At the r2SCAN with HSE06 band edges level, F on O's site in Ca2Pt3O8 in R-3m (site 18h at 0.15 0.85 0.24) shows a charge-state transition level (+/0) referenced to the VBM of 1.45 eV, a charge-state transition level (+/0) under the CBM of 1.46 eV, a charge-state transition level (0/−) referenced to the VBM of 2.10 eV and a charge-state transition level (0/−) under the CBM of 0.82 eV.